| Compound | Space group | System | Functional | Remark | Result |
|---|---|---|---|---|---|
| Sc4WRu5 | P4/mmm | (110) surface, 4.4 Å film | DFT-PBEsol | doubtful | near-Fermi-level density of states (DOS, window half-width ≈ 0.2 eV) 0.728 states/eV per atom |
| ScNi₂B₂C | - | (100) film, about 8 Å thick (on the ordered crystal's own axes), with Pd for the outermost Ni | WC | - | near-Fermi-level density of states (DOS, window half-width ≈ 0.2 eV) 0.541 states/eV per atom |
| Au₅Zn₂Al₂ | C2/m, No. 12 | (001) surface, 5.2 Å film | DFT-r2SCAN | doubtful | vacuum work function 4.63 eV |
| YNi₂Sb₂ | - | (100) film, about 9 Å thick (on the ordered crystal's own axes) | DFT-HSE06 | - | vacuum work function 4.26 eV |